Q: What does HSE06 give for the (10-10) surface of Mg3Y3Ir2Au (space group P-62m) (6.4 Å film)?
A: The calculated E_gap is 0.00 eV.

Q: What does LDA give for hexagonal Ti5Si3?
A: The DOS near EF (about ±0.4 eV) is 0.739 states/eV per atom.

Task: estimate the r2SCAN result for a (100) slab of AuPdPtTi (space group I-4m2) (7.9 Å slab).
Answer: surface energy γ 2.05 J/m2

Q: What does r2SCAN give for a neutral interstitial fluorine atom in Zn2Hg2Se3Te (space group P-4m2) (supercell size: 32 atoms)?
A: The maximum host-atom displacement is 0.402 Å.